DFT results

With GGA-PBE, we obtain for alpha-molybdenum diboride (biaxially strained by -1% in the (0001) plane) an electronic DOS in a window of about ±0.2 eV centered on the Fermi energy of 0.481 states/eV per atom and a mean Fermi speed of 6.601 10⁵ m/s. With GGA-PBE, we obtain for TiSiC$_2$ (P3m1, No. 156) (lattice fixed to that of ZrSiC$_2$) a calculated min. direct gap of 1.232 eV.